DFT results

| crystal | symmetry | system | theory | remark | result |
|---|---|---|---|---|---|
| 4H-SiC | P63mc | Y on C's site, 4H polytype, quasi-cubic (k) C site, charge +3, Y relaxed off the site, like an interstitial beside a vacancy, no free-carrier scattering, 1e20 defects/cm³ | HSE06 (partly with r2SCAN force constants) + T-matrix and Boltzmann transport | the same calculation in r2SCAN missed its lab check on dopants that give free carriers; the defect's scattering is probably a little low; from a small supercell, whose images affect the defect strongly | average rate of phonon scattering by defects at 2 THz from bond-stiffness changes alone 0.42 ns⁻¹; average rate of phonon scattering by defects at 3 THz from bond-stiffness changes alone 2.4 ns⁻¹; average rate of phonon scattering by defects at 4 THz from bond-stiffness changes alone 9.6 ns⁻¹; average rate of phonon scattering by defects at 6 THz from bond-stiffness changes alone 160 ns⁻¹; average rate of phonon scattering by defects at 8 THz from bond-stiffness changes alone 250 ns⁻¹; average rate of phonon scattering by defects at 12 THz from bond-stiffness changes alone 250 ns⁻¹ |
| fcc Ba | - | structure optimized with r2SCAN | HSE06 + Boltzmann transport with a constant relaxation time | the same calculation in r2SCAN missed its lab check on Hall coefficients for a constant mean free path; this method found a gap on its coarse mesh, which may be false; the lattice has imaginary phonons at 295 K in one or more functionals | ordinary Hall coefficient R0 in the weak-field limit at 295 K (negative for electron-like carriers) 73.1 ×10⁻¹⁰ m³/C |
| amorphous SiO2 with 4.1 OH per 100 Å² of surface | - | reaction CF3C2H4SH → C3H4F3S* + H* (by S-H scission, opening one of the surface's Si-O bonds), 1.45 nm² supercell | r2SCAN+rVV10 | not checked against measurements; one patch of a glass that a learned potential made; the slab has a lower form | adsorbed-product state energy with respect to the isolated reactants -0.50 eV |
| clean TiN(100) surface | - | bis(ethylbenzene)molybdenum adsorbed on a full inhibitor layer of acetylacetone (enol) (bound by Hacac → C5H7O2* + ½ H2; 3.4 per nm²), in-plane cell area 1.78 nm², pressure of the gas 10 Pa | transition-state theory on optB88-vdW//r2SCAN+rVV10 | not checked against measurements; with estimated vibrations | common logarithm of the fraction of sites occupied by the intact molecule at equilibrium at 250 °C, disregarding reactions -6.9 |
| gas-phase dissociative ionization e⁻ + Cu(nacnac)(NH3) → Cu(NH3)⁺ + nacnac + 2 e⁻ | - | nacnac: N,N'-dimethyl-2,4-pentanediiminato | PBE0-D3(BJ)//ωB97X-D3(BJ) | not checked against measurements | thermodynamic threshold energy at 0 K 9.48 eV |
| β-Si3N4(0001) surface with 6.0 NH2/nm² and 6.0 NH/nm² | - | reaction N-H* + N-SiH2Cl* → (N)2SiH2* + HCl (later ligand exchange; following N-H* + SiH2Cl2 → N-SiH2Cl* + HCl; the grafted Si is bonded to one NH of the surface), 1.50 nm² surface cell | transition-state theory on ωB97M-V//r2SCAN+rVV10 | r2SCAN+rVV10 missed its lab check on barriers; may be largely strain; the products lie above the transition state | log10(k/s⁻¹) at 100 °C -12.2; log10(k/s⁻¹) at 200 °C -7.1; log10(k/s⁻¹) at 300 °C -3.8; log10(k/s⁻¹) at 400 °C -1.5 |
| diamond cubic Si | Fd-3m | Ga on Si's site next to In on Si's site, charge -1, spin 1/2, about C3v symmetry, nucleus: Si with 3 Si at 2.34 to 2.35 Å and 1 Ga at 2.37 Å, 2.37 Å from the atom with the most spin, mean of 3 alike | HSE06 hybrid DFT | rough, as it's sensitive to the k-mesh; the isotropic part lacks core polarization | Si-29 contact hyperfine constant -1.85 MHz; anisotropic ²⁹Si hyperfine constant b (A∥ = a + 2b) -2.28 MHz |
| electron-induced ion-pair dissociation of gaseous SiH2(C2H4) into C2H4⁺ and SiH2⁻ | - | - | ωB97M-V//ωB97X-D3(BJ) | not checked against measurements | thermodynamic threshold energy at 0 K 11.14 eV |
| amorphous In-Ga-Zn-O (In:Ga:Zn = 3:1:1) | - | In atom (bonded to 5 O; 2.64 Å from the defect) at interstitial H (charge +1; as a hydroxyl; nearest metals Zn at 2.4 Å, Zn at 2.4 Å, In at 2.6 Å, Zn at 2.8 Å and Zn at 2.9 Å) | r2SCAN meta-GGA | such values missed their lab check, which had only other elements; a learned potential made the glass | indium-115 quadrupolar coupling C_Q -149 MHz; quadrupolar asymmetry parameter ηQ 0.60 |
| SiBrCH3 on the Si-terminated C49-TiSi2(021) surface (a < c < b) | - | - | optB88-vdW//rev-vdW-DF2 | the same calculation in rev-vdW-DF2 missed its lab check; some starts fell apart, so it may be short-lived | formation energy referenced to gas-phase CH4, SiH4, HBr and H2 -1.37 eV |
| reaction H2* → 2 H* on Si-terminated tetragonal MoSi2(112) precovered with 16.9 F per nm² | - | surface cell area 1.24 nm² | RPBE//rev-vdW-DF2 | the barrier may be too high, as the path starts above the reactants' lowest state; the surface itself rearranges; the layer rearranges into a higher form than its reference, and a lower one may exist; may include a further rebuilding of the surface; the saddle is mainly another motion than the bond's breaking | transition-state energy referenced to the vapor-phase reactant 1.48 eV |
| amorphous In-Ga-Zn-O (In:Ga:Zn = 1:1:2) | - | O atom (bonded to 2 Ga and 1 Zn; to 1 In, 2 Ga and 1 Zn without the defect; 3.93 Å from the defect) at interstitial H (charge +1; as a hydroxyl; nearest metals Ga at 2.3 Å, Zn at 2.4 Å, Ga at 2.7 Å, Zn at 2.9 Å and Ga at 3.6 Å) | HSE06 on r2SCAN geometries | such values missed their lab check; a learned potential made the glass; the sign means little, as η is near 1 | ¹⁷O C_Q -4.45 MHz |
| gaseous CuCl(C2Me2) | - | name: (2-butyne)chlorocopper | r2SCAN-D4//ωB97X-D3(BJ) | not checked against measurements | adiabatic electron affinity EA_ad 0.60 eV; vertical electron detachment energy of the anion 2.36 eV |
| CF* → C* + F* on Cu(111) | - | - | harmonic transition-state theory on rev-vdW-DF2 | this method missed its lab check on barriers | decadic logarithm of the forward rate coefficient in s⁻¹ at 200 °C -4.8; decadic logarithm of the forward rate coefficient in s⁻¹ at 300 °C -1.6; decadic logarithm of the forward rate coefficient in s⁻¹ at 400 °C 0.6; log10(k_rev/s⁻¹) at 300 °C, per site at unit coverages 3.9 |
| a free-standing (100) film of 6 cation layers cut from polar orthorhombic (Pca21) ZrO2 | - | polar axis c, with 1 × (O replaced by 2 Cl) on each face per 26 Å² cell | r2SCAN+rVV10 | not checked against measurements | separation of cation layers 1 and 2 (layer 1 outermost, mean of the two faces) 2.497 angstrom; separation of cation layers 2 and 3 (layer 1 outermost, mean of the two faces) 2.619 angstrom; separation of cation layers 3 and 4 (layer 1 outermost, mean of the two faces) 2.629 angstrom |
| wurtzite AlN alloyed with B at 16.7% of the cation sites | - | (0001)-oriented film at -2% biaxial strain, single Al40B8N48 special quasirandom structure | r2SCAN meta-GGA | the same calculation in r2SCAN+rVV10 missed its lab check | basal-plane high-frequency permittivity ε∞,11, 3 ∥ c 4.27; electronic contribution-only relative permittivity ε∞,33, 3 ∥ c 4.58 |
| gas-phase dissociation GaMe2Et → GaMeEt + CH3 | - | - | B2GP-PLYP-D3(BJ)//ωB97X-D3(BJ) | not checked against measurements | bond dissociation energy at 0 K 3.15 eV |
| the aqueous cleavage of the Si-N bond of SiF-NH at a corner of the cage Si4(NH)6, whose other corners bear H (a cluster model of silicon nitride) by HF2⁻ | - | 3 further explicit waters, etchant at 1 mol/L, associative path | LC-ωPBE-D3(BJ)/SMD//B3LYP-D4 | this method missed its lab check; ωB97M-V's Si-N barriers are far below those from measured etch rates | maximum Gibbs energy rise from the reactants or any minimum to a later transition state at 25 °C 35.5 kJ/mol; log10(k_Eyring/s⁻¹) per bond at 25 °C with 1 mol/L etchant 6.6 |
| the aqueous cleavage of the Si-Ge bond of SiH(OH)2-GeH3 (a cluster model of SiGe) by F⁻ | - | 3 further explicit waters, etchant at 1 mol/L, associative path | r2SCAN-D4/SMD//B3LYP-D4 | this method missed its lab check; in ωB97M-V/SMD it lies below a neighboring minimum, so is no barrier from that side | Gibbs energy at 25 °C of the second transition state, where the silicon–germanium bond breaks, referenced to infinitely separated reactants 22.3 kJ/mol |
| aqueous cleavage of the Si-As bond of Si(OH)3-AsH2 (a cluster model of arsenic-doped silicon) by water | - | associative pathway in pure water, 3 extra explicit H2O | LC-ωPBE-D3(BJ)/SMD//B3LYP-D4 | this method missed its lab check; the change with temperature is unreliable | log10 of the per-bond transition state theory rate in s⁻¹ at 80 °C in pure H2O 0.0; log10 of the per-bond transition state theory rate in s⁻¹ at 160 °C in pure H2O 1.1 |
| beta-Ga2O3 | C2/m | Cu migration by the interstitial mechanism, path: the lowest for long-range travel along one line, charge +1 | DFT (PBEsol) | not checked against measurements | minimum eigenvalue of ΔPij = Pij(saddle) − ⟨Pij(ground state)⟩, averaged over orientations, P being the elastic dipole tensor (positive for expansion) -0.9 eV; middle eigenvalue of ΔP = P_saddle − ⟨P_ground state⟩, with ⟨ ⟩ the average over orientations (positive for lattice expansion) -0.5 eV; ΔP_max, largest principal elastic dipole of the transition state after subtracting the orientation-averaged ground-state dipole (positive for dilatation of the crystal) 0.2 eV |
| Ru adatom on Ru(0001) at a B step with a triangular microfacet and Ag at every third edge site | - | - | transition-state theory on RPBE with PBEsol's prefactor | the same calculation in r2SCAN+rVV10 missed its lab check on barriers; the adatom is metastable, as it's lower once it enters or rearranges the surface; functionals disagree on its spin; the added element's arrangement is assumed | Γ_hop per path for step descent at 25 °C 0.0088 s⁻¹; Γ_hop per path for step descent at 100 °C 7.4 s⁻¹; Γ_hop per path for step descent at 250 °C 16000 s⁻¹; Γ_hop per path for step descent at 400 °C 1.1e+06 s⁻¹ |
| an isolated pair of neutral Y and In atoms | - | lowest electronic state found, spin-unrestricted | scalar-relativistic r2SCAN | - | expectation value of the S² operator with the atoms 2.2 Å apart 2.05; expectation value of the S² operator with the atoms 2.4 Å apart 2.59; expectation value of the S² operator with the atoms 2.6 Å apart 2.52 |
| the gas-phase abstraction MoOF4 + SiCl3 → MoOF3 + SiCl3F | - | - | ωB97M-V//ωB97X-D3(BJ) | - | transmission coefficient κ (Eckart tunneling, highest TS, 100 °C) 1; transmission coefficient κ (Eckart tunneling, highest TS, 200 °C) 1; transmission coefficient κ (Eckart tunneling, highest TS, 300 °C) 1; transmission coefficient κ (Eckart tunneling, highest TS, 400 °C) 1 |
| monoclinic (P21/c) ZrO2 with Y on 12.5% of the cation sites and compensating vacancies on 3.12% of the O sites, with the dopants filling adjacent cation planes in turn, normal to the polar phase's a axis | - | fully relaxed Zr28Y4O62 supercell | DFT-LDA | - | shortest lattice parameter of the pseudocubic cell 5.137 angstrom; median of the three pseudocubic lattice parameters 5.182 angstrom; long-axis lattice parameter of the pseudocubic cell 5.282 angstrom |
| TaN | P-62m | interstitial H diffusion, ∥ [001] (fastest axis), w/o tunneling | PBEsol + harmonic transition-state theory on rescaled r2SCAN geometries and vibrations | not checked against measurements | log₁₀[D(100 °C)/(m² s⁻¹)] -35.6; log₁₀[D(400 °C)/(m² s⁻¹)] -22.3; log₁₀[D(800 °C)/(m² s⁻¹)] -16.1; apparent activation energy of the diffusion coefficient at 400 °C 2.22 eV; common logarithm of the diffusion frequency factor D₀ in m²/s at 400 °C -5.6 |
| Al-substituted InGaZnO4 (R3m, 11.1% of the In sublattice, 1.4×10²¹ cm⁻³) | - | gallium and zinc occupying different crystal layers, neutral dopant superlattice, r2SCAN cell parameters of the undoped host, SOC excluded | HSE06 on r2SCAN geometries | not checked against measurements | electron–dopant scattering potential (rms matrix element × cell volume) for states 0.73 Å⁻¹ apart and 1.51 eV from the band edge 51 eV Å³ |
| Ir(111) with a quarter monolayer of O adsorbed at fcc hollows in a (2×2) pattern | - | surface Ir atom (bonded to O and 9 Ir, and to O of the adsorbate; 1.2 Å below the adsorbate-free surface's top heavy atom; one of 3 alike) beside reacted N2O (split into N2 (on Ir) and O (on Ir)), surface coverage 0.98 nm⁻² | PBEsol ΔSCF on r2SCAN+rVV10 geometries | other products may be lower | Ir 4f7/2 core-level binding energy relative to EF (calibrated against one experimental peak) 61.07 eV; Ir 4f7/2 BE shift from the substrate signal 0.27 eV |
| tetragonal perovskite BaTiO3 | - | Ru-for-Ba substitution, μi = μi(pure element) for every species | HSE06 hybrid DFT | the perfect host is probably unstable at 0 K; an unsure finite-size correction; a hybrid suits this metal reservoir poorly; not checked against measurements | E_f(q = +6, EF = E_VBM) -0.27 eV |
| the gas-phase reaction SiCl3(CH2CH2CH3) + cyclo[OSiH2OSiH2OSiH2OSiH2] → SiCl2(CH2CH2CH3)(OSiH2OSiH2OSiH2OSiH2Cl) | - | second reactant: a molecular model of a siloxane ring of four Si; surface modeled: silica | ωB97M-V//ωB97X-D3(BJ) | - | transmission coefficient κ (Eckart tunneling, highest TS, 100 °C) 1; transmission coefficient κ (Eckart tunneling, highest TS, 200 °C) 1; transmission coefficient κ (Eckart tunneling, highest TS, 300 °C) 1; transmission coefficient κ (Eckart tunneling, highest TS, 400 °C) 1 |
| polar orthorhombic (Pca21) ZrO2 with Mg on 3.12% of the cation sites and compensating vacancies on 1.56% of the O sites | - | (111) film, εxx = εyy = -3%, single SQS cell (Zr31MgO63), lowest unconstrained switching pathway found, 32 f.u. switched | r2SCAN+rVV10 | not checked against measurements; the path passes a structure below both polar states | polarization switching barrier 18.9 meV per formula unit |
| Cu3Ge | Pmmn | slip along [010] on the (001) plane, slip between neighbouring atomic layers 1.48 Å apart, cell setting with b < c < a | r2SCAN meta-GGA | - | modulus of the Burgers vector for this slip 4.170 angstrom |